diamond-cubic germanium, F at an interstitial site neighboring substitutional Bi, at the measured lattice, charge 0, atom: Ge with 1 F at 1.94 Å, 3 Ge at 2.45 Å and 1 Bi at 2.80 Å, 1.9 Å from the defect by HSE06 ΔSCF on r²SCAN geometries (remark: such values missed their lab check; one k-point can split like atoms by about 0.3 eV) → Ge 2p core-electron binding energy shift (ΔCEBE) relative to the pristine lattice 0.24 eV